Crystal & System & Theory & Remark & Result \\
\hline
hydroxylated α-Al$_{2}$O$_{3}$(0001) (15.3 bridging OH/nm²) & Al atom (bonded to C and 2 Cl, and to O of the surface) of intact adsorbed AlMeCl2, coverage 0.73 per nm² & HSE06 ΔSCF on r²SCAN+rVV10 geometries & its lab check passed, but had no case like this & core-level Al 2p3/2 binding-energy shift (relative to the substrate's own line) 1.20 eV \\
clean AlN(10$\bar{1}$0) slab & surface Al atom (bonded to H and 3 N; 0.1 Å above the adsorbate-free surface's top heavy atom) beside reacted SiH4 (split into SiH3 (on N) and H (on Al)), coverage 1.08 per nm² & r²SCAN ΔSCF on r²SCAN+rVV10 geometries & its lab check passed, but had no case like this; other products may be lower & core-level Al 2p3/2 binding-energy shift (relative to the substrate's own line) 0.50 eV; initial-state part of the Al 2p3/2 shift (relative to the substrate's own line) 0.30 eV; final-state (screening) part of the Al 2p3/2 shift (relative to the substrate's own line) 0.20 eV \\
SiO$_{2}$(101) (α-cristobalite, single SiOH: 4.9 nm⁻²) & Al atom (in C2H5Al; bonded to 2 C, and to 2 O of the surface) of the adsorbed product of the step O-AlMe2* + H → O-AlMe(CH2)* + H2 (earlier: AlMe3 monomer binds at O-H and loses Me as CH4), coverage 0.61 per nm² & r²SCAN ΔSCF on r²SCAN+rVV10 geometries & not checked against measurements; the product may have lower forms & core-level Al 2p3/2 binding-energy shift (relative to Al bonded to 3 C in gaseous AlMe3) -0.09 eV; initial-state part of the Al 2p3/2 shift (relative to Al bonded to 3 C in gaseous AlMe3) 0.59 eV; final-state (screening) part of the Al 2p3/2 shift (relative to Al bonded to 3 C in gaseous AlMe3) -0.68 eV \\
clean RuAl(110) slab & surface Al atom (bonded to 6 Ru and 3 Al, and to In of the adsorbate; level with the adsorbate-free surface's top heavy atom; one of 2 alike) beside reacted InMe3 (split into CH3In (on Al and Ru) and 2 × CH3 (on Al and Ru)), coverage 1.00 per nm² & PBEsol ΔSCF on r²SCAN+rVV10 geometries & its lab check passed, but had no case like this; other products may be lower & core-level Al 2p3/2 binding-energy shift (relative to the substrate's own line) 0.29 eV \\
clean NiAl(110) slab & surface Al atom (bonded to 6 Ni and 4 Al, and to O of the adsorbate; 0.1 Å above the adsorbate-free surface's top heavy atom) beside intact adsorbed H2O, coverage 1.08 per nm² & PBEsol ΔSCF on r²SCAN+rVV10 geometries & its lab check passed, but had no case like this & core-level Al 2p3/2 binding-energy shift (relative to the substrate's own line) 0.42 eV \\
Si(100)-p(2×2) (clean, buckled dimers) & Al atom (bonded to H and 2 C, and to 3 Si of the surface) of intact adsorbed AlHMe2, coverage 0.85 per nm² & HSE06 ΔSCF on r²SCAN+rVV10 geometries & not checked against measurements; at best metastable, as a reacted form is lower; less sure, as electrons probably drifted into a level that the hole pulls down & core-level Al 2p3/2 binding-energy shift (relative to Al bonded to H and 2 C in gaseous AlHMe2) -0.01 eV \\
amorphous Si3N4 with 4.3 NH2 and 4.3 NH per nm² & Al atom (bonded to O and 2 C, and to N of the surface) of intact adsorbed AlMe2(OiPr), coverage 0.86 per nm² & r²SCAN ΔSCF on r²SCAN+rVV10 geometries & not checked against measurements; one small patch, and a learned potential made the glass; the surface is metastable, as it has a lower form & core-level Al 2p3/2 binding-energy shift (relative to Al bonded to O and 2 C in gaseous AlMe2(OiPr)) -2.59 eV; initial-state part of the Al 2p3/2 shift (relative to Al bonded to O and 2 C in gaseous AlMe2(OiPr)) -1.36 eV; final-state (screening) part of the Al 2p3/2 shift (relative to Al bonded to O and 2 C in gaseous AlMe2(OiPr)) -1.23 eV \\
TiN(111), with a full layer of O in the places of the next N, and H on one O in three & Al atom (in C5H14AlO; bonded to O and 2 C, and to O of the surface) of reacted AlMe2(OiPr) (turned into C5H14AlO (with H from the slab, on O)), coverage 1.08 per nm² & PBEsol ΔSCF on r²SCAN+rVV10 geometries & not checked against measurements; an idealized termination; other products may be lower; the hole is probably overscreened in this small cell & core-level Al 2p3/2 binding-energy shift (relative to Al bonded to O and 2 C in gaseous AlMe2(OiPr), after adding the adsorbate-free surface's work function) -1.91 eV \\
bare W(110) slab & Al atom (in AlCl; bonded to Cl, and to 4 W of the surface) of reacted AlCl3 (split into AlCl (on W) and 2 × Cl (on W)), coverage 0.88 per nm² & r²SCAN ΔSCF on r²SCAN+rVV10 geometries & not checked against measurements; other products may be lower & core-level Al 2p3/2 binding-energy shift (relative to Al bonded to 3 Cl in gaseous AlCl3, after adding the adsorbate-free surface's work function) -5.27 eV; initial-state part of the Al 2p3/2 shift (relative to Al bonded to 3 Cl in gaseous AlCl3, after adding the adsorbate-free surface's work function) -1.72 eV; final-state (screening) part of the Al 2p3/2 shift (relative to Al bonded to 3 Cl in gaseous AlCl3, after adding the adsorbate-free surface's work function) -3.55 eV \\